Task: estimate the r2SCAN+rVV10 result for orthorhombic K₄BaV₂S₈ in Ibam, orthorhombic.
Answer: B/G ratio 1.95, longitudinal sound velocity 3.99 km/s, transverse acoustic velocity 2.20 km/s, average sound velocity 2.45 km/s, TD 244 K and minimum lattice thermal conductivity 0.52 W m-1 K-1

Task: estimate the DFT-r2SCAN result for Ru3AlSi2 in P4/mmm (remark: metallic, and in good metals electrons carry most of the heat).
Answer: B/G ratio 2.18, longitudinal sound velocity 7.02 km/s, transverse acoustic velocity 3.75 km/s, average sound velocity 4.19 km/s, TD 536 K and minimum lattice thermal conductivity 1.5 W m-1 K-1

Task: estimate the r2SCAN+rVV10 result for monoclinic C₁₂H₁₅NO in P2₁, monoclinic.
Answer: B/G ratio 2.15, longitudinal sound velocity 3.79 km/s, transverse acoustic velocity 2.03 km/s, average sound velocity 2.27 km/s, TD 333 K and minimum lattice thermal conductivity 1.1 W m-1 K-1

Task: estimate the DFT-r2SCAN result for Y2Rh4Pt2B in I4/mmm (remark: metallic, and in good metals electrons carry most of the heat).
Answer: B/G ratio 2.48, longitudinal sound velocity 5.00 km/s, transverse acoustic velocity 2.56 km/s, average sound velocity 2.87 km/s, TD 343 K and minimum lattice thermal conductivity 0.91 W m-1 K-1

Q: What does r2SCAN+rVV10 give for monoclinic Ba₂Mg₂P₃ in C2/m, monoclinic?
A: The B/G ratio is 1.48, the longitudinal sound velocity is 5.10 km/s, the transverse acoustic velocity is 3.04 km/s, the average sound velocity is 3.37 km/s, the TD is 337 K and the minimum lattice thermal conductivity is 0.70 W m-1 K-1.

Q: What does DFT-r2SCAN give for tetragonal YSc₃Ga₄ in P4/mmm, tetragonal (remark: metallic, and in good metals electrons carry most of the heat)?
A: The B/G ratio is 2.27, the longitudinal sound velocity is 4.85 km/s, the transverse acoustic velocity is 2.56 km/s, the average sound velocity is 2.86 km/s, the TD is 316 K and the minimum lattice thermal conductivity is 0.76 W m-1 K-1.

Q: What does DFT-r2SCAN give for orthorhombic MnRhAs₂ in Pmc2₁, orthorhombic (remark: metallic, and in good metals electrons carry most of the heat)?
A: The B/G ratio is 1.64, the longitudinal sound velocity is 4.57 km/s, the transverse acoustic velocity is 2.65 km/s, the average sound velocity is 2.94 km/s, the TD is 348 K and the minimum lattice thermal conductivity is 0.87 W m-1 K-1.

Task: estimate the DFT-r2SCAN result for tetragonal Ir₄Zn₂SnGe in P4/mmm, tetragonal (remark: metallic, and in good metals electrons carry most of the heat).
Answer: B/G ratio 2.96, longitudinal sound velocity 4.63 km/s, transverse acoustic velocity 2.23 km/s, average sound velocity 2.51 km/s, TD 306 K and minimum lattice thermal conductivity 0.85 W m-1 K-1

Q: What does DFT-r2SCAN give for Zr2Au3Al2 in C2/m (remark: metallic, and in good metals electrons carry most of the heat)?
A: The B/G ratio is 2.23, the longitudinal sound velocity is 4.57 km/s, the transverse acoustic velocity is 2.42 km/s, the average sound velocity is 2.70 km/s, the TD is 306 K and the minimum lattice thermal conductivity is 0.76 W m-1 K-1.

Q: What does DFT-r2SCAN give for orthorhombic SrCuIn₄ in Cmcm, orthorhombic (remark: metallic, and in good metals electrons carry most of the heat)?
A: The B/G ratio is 1.88, the longitudinal sound velocity is 3.52 km/s, the transverse acoustic velocity is 1.96 km/s, the average sound velocity is 2.19 km/s, the TD is 225 K and the minimum lattice thermal conductivity is 0.49 W m-1 K-1.

Task: estimate the r2SCAN+rVV10 result for KLiCu2Cl4 in I222.
Answer: B/G ratio 1.93, longitudinal sound velocity 3.23 km/s, transverse acoustic velocity 1.79 km/s, average sound velocity 2.00 km/s, TD 210 K and minimum lattice thermal conductivity 0.47 W m-1 K-1

Task: estimate the DFT-r2SCAN result for hexagonal Ba₅Re₃O₁₅Br in P6₃cm, hexagonal.
Answer: B/G ratio 2.36, longitudinal sound velocity 3.80 km/s, transverse acoustic velocity 1.98 km/s, average sound velocity 2.21 km/s, TD 256 K and minimum lattice thermal conductivity 0.65 W m-1 K-1

Task: estimate the DFT-r2SCAN result for tetragonal TiNb₂Rh₉ in P4/mmm, tetragonal (remark: metallic, and in good metals electrons carry most of the heat).
Answer: B/G ratio 1.72, longitudinal sound velocity 6.49 km/s, transverse acoustic velocity 3.71 km/s, average sound velocity 4.12 km/s, TD 506 K and minimum lattice thermal conductivity 1.3 W m-1 K-1

Task: estimate the DFT-r2SCAN result for rhombohedral AgInS₂ (silver indium sulfide) in R3̄m, rhombohedral.
Answer: B/G ratio 3.66, longitudinal sound velocity 4.18 km/s, transverse acoustic velocity 1.87 km/s, average sound velocity 2.11 km/s, TD 232 K and minimum lattice thermal conductivity 0.60 W m-1 K-1
Experiment gives AgInS2 (chalcopyrite, I-42d) a Debye temperature of 201 K.

Q: What does DFT-r2SCAN give for monoclinic Fe₂Ni₂Ir in C2/m, monoclinic (remark: metallic, and in good metals electrons carry most of the heat)?
A: The B/G ratio is 2.86, the longitudinal sound velocity is 5.23 km/s, the transverse acoustic velocity is 2.55 km/s, the average sound velocity is 2.87 km/s, the TD is 372 K and the minimum lattice thermal conductivity is 1.1 W m-1 K-1.

Task: estimate the DFT-r2SCAN result for monoclinic K₂CdP₂O₇ in C2/c, monoclinic.
Answer: B/G ratio 2.08, longitudinal sound velocity 5.20 km/s, transverse acoustic velocity 2.81 km/s, average sound velocity 3.14 km/s, TD 389 K and minimum lattice thermal conductivity 1.0 W m-1 K-1

Q: What does DFT-r2SCAN give for tetragonal Hf₄Ag₃Au in P4mm, tetragonal (remark: metallic, and in good metals electrons carry most of the heat)?
A: The B/G ratio is 2.34, the longitudinal sound velocity is 3.98 km/s, the transverse acoustic velocity is 2.08 km/s, the average sound velocity is 2.32 km/s, the TD is 258 K and the minimum lattice thermal conductivity is 0.63 W m-1 K-1.

Q: What does DFT-r2SCAN give for hexagonal SrZnGe in P6₃/mmc, hexagonal (remark: metallic, and in good metals electrons carry most of the heat)?
A: The B/G ratio is 1.33, the longitudinal sound velocity is 4.50 km/s, the transverse acoustic velocity is 2.76 km/s, the average sound velocity is 3.05 km/s, the TD is 312 K and the minimum lattice thermal conductivity is 0.66 W m-1 K-1.

Q: What does DFT-r2SCAN give for orthorhombic La₄AgAu₃ in Pmm2, orthorhombic (remark: metallic, and in good metals electrons carry most of the heat)?
A: The B/G ratio is 4.70, the longitudinal sound velocity is 3.00 km/s, the transverse acoustic velocity is 1.22 km/s, the average sound velocity is 1.38 km/s, the TD is 136 K and the minimum lattice thermal conductivity is 0.33 W m-1 K-1.

Task: estimate the DFT-r2SCAN result for tetragonal Ru₂MoGa in P4/mmm, tetragonal (remark: metallic, and in good metals electrons carry most of the heat).
Answer: B/G ratio 2.28, longitudinal sound velocity 6.21 km/s, transverse acoustic velocity 3.27 km/s, average sound velocity 3.65 km/s, TD 451 K and minimum lattice thermal conductivity 1.2 W m-1 K-1

Q: What does DFT-r2SCAN give for monoclinic HfZrTiNi₂Pd₂As₄ in Pm, monoclinic (remark: metallic, and in good metals electrons carry most of the heat)?
A: The B/G ratio is 2.32, the longitudinal sound velocity is 5.08 km/s, the transverse acoustic velocity is 2.66 km/s, the average sound velocity is 2.97 km/s, the TD is 347 K and the minimum lattice thermal conductivity is 0.89 W m-1 K-1.

Task: estimate the DFT-r2SCAN result for hexagonal close-packed lead (remark: metallic, and in good metals electrons carry most of the heat).
Answer: B/G ratio 4.25, longitudinal sound velocity 2.29 km/s, transverse acoustic velocity 0.97 km/s, average sound velocity 1.10 km/s, TD 104 K and minimum lattice thermal conductivity 0.24 W m-1 K-1
Experiment gives Pb (Fm-3m) a transverse speed of sound of 0.7 km/s (isotropic). Experiment gives Pb (phase not stated) a longitudinal speed of sound of 2.16 km/s (bulk (plate) velocity, annealed) and a Debye temperature of 88 K (14 to 573 K, calorimetric, heat capacity Debye fit).

Task: estimate the DFT-r2SCAN result for hexagonal CaMgPt in P6̄2m, hexagonal (remark: metallic, and in good metals electrons carry most of the heat).
Answer: B/G ratio 2.09, longitudinal sound velocity 4.10 km/s, transverse acoustic velocity 2.21 km/s, average sound velocity 2.47 km/s, TD 264 K and minimum lattice thermal conductivity 0.61 W m-1 K-1

Task: estimate the r2SCAN+rVV10 result for triclinic C₅H₅CoN₅O₃ in P1̄, triclinic.
Answer: B/G ratio 2.26, longitudinal sound velocity 4.61 km/s, transverse acoustic velocity 2.43 km/s, average sound velocity 2.72 km/s, TD 382 K and minimum lattice thermal conductivity 1.2 W m-1 K-1

Q: What does DFT-r2SCAN give for tetragonal MoRu₃Si₂ in P4/mmm, tetragonal (remark: metallic, and in good metals electrons carry most of the heat)?
A: The B/G ratio is 2.09, the longitudinal sound velocity is 7.03 km/s, the transverse acoustic velocity is 3.80 km/s, the average sound velocity is 4.24 km/s, the TD is 536 K and the minimum lattice thermal conductivity is 1.5 W m-1 K-1.

Q: What does r2SCAN+rVV10 give for Ga2Te3 in Imm2?
A: The B/G ratio is 1.58, the longitudinal sound velocity is 3.16 km/s, the transverse acoustic velocity is 1.85 km/s, the average sound velocity is 2.05 km/s, the TD is 194 K and the minimum lattice thermal conductivity is 0.38 W m-1 K-1.
Measurements on Ga2Te3 (zinc-blende, F-43m) find a Debye temperature of 245 K (polycrystal, from elastic constants, sound velocities).

Task: estimate the r2SCAN+rVV10 result for monoclinic C₈H₁₀CdClN₅O₂S₂ in P2₁, monoclinic.
Answer: B/G ratio 2.17, longitudinal sound velocity 3.83 km/s, transverse acoustic velocity 2.04 km/s, average sound velocity 2.28 km/s, TD 308 K and minimum lattice thermal conductivity 0.90 W m-1 K-1

Q: What does DFT-r2SCAN give for tetragonal BaRuInGa₂ in P4/mmm, tetragonal (remark: metallic, and in good metals electrons carry most of the heat)?
A: The B/G ratio is 1.85, the longitudinal sound velocity is 4.40 km/s, the transverse acoustic velocity is 2.46 km/s, the average sound velocity is 2.74 km/s, the TD is 282 K and the minimum lattice thermal conductivity is 0.62 W m-1 K-1.

Q: What does DFT-r2SCAN give for tetragonal La₄Sn₂N in I4/mmm, tetragonal (remark: metallic, and in good metals electrons carry most of the heat)?
A: The B/G ratio is 2.06, the longitudinal sound velocity is 4.05 km/s, the transverse acoustic velocity is 2.20 km/s, the average sound velocity is 2.45 km/s, the TD is 234 K and the minimum lattice thermal conductivity is 0.48 W m-1 K-1.

Task: estimate the DFT-r2SCAN result for triclinic Mg₂In₃Sn₂ in P1̄, triclinic (remark: metallic, and in good metals electrons carry most of the heat).
Answer: B/G ratio 5.69, longitudinal sound velocity 3.07 km/s, transverse acoustic velocity 1.16 km/s, average sound velocity 1.31 km/s, TD 134 K and minimum lattice thermal conductivity 0.35 W m-1 K-1

Q: What does r2SCAN+rVV10 give for monoclinic Ta₂PdSe₄S₂ in C2/m, monoclinic (remark: metallic, and in good metals electrons carry most of the heat)?
A: The B/G ratio is 1.92, the longitudinal sound velocity is 3.20 km/s, the transverse acoustic velocity is 1.77 km/s, the average sound velocity is 1.98 km/s, the TD is 212 K and the minimum lattice thermal conductivity is 0.49 W m-1 K-1.

Task: estimate the DFT-r2SCAN result for tetragonal NbCuIn in I4mm, tetragonal (remark: metallic, and in good metals electrons carry most of the heat).
Answer: B/G ratio 2.16, longitudinal sound velocity 5.03 km/s, transverse acoustic velocity 2.69 km/s, average sound velocity 3.00 km/s, TD 349 K and minimum lattice thermal conductivity 0.88 W m-1 K-1